CTa2 (P-3m1, #164), O at a vacancy trap on the C sublattice by PBEsol on rescaled r²SCAN geometries (remark: not checked against measurements) => log10 of the vacancies per host atom needed to trap half of the O (100 °C) -34.2, log10 of the vacancies per host atom needed to trap half of the O (400 °C) -19.2, log10 of the vacancies per host atom needed to trap half of the O (800 °C) -12.3